Computed values

- 1T-PtS2 (P-3m1): r2SCAN+D4 density 7.58 g/cm3, formation energy with respect to competing phases -87 meV per atom; vs experiment: density 7.85 g/cm³ (hexagonal, 298 K)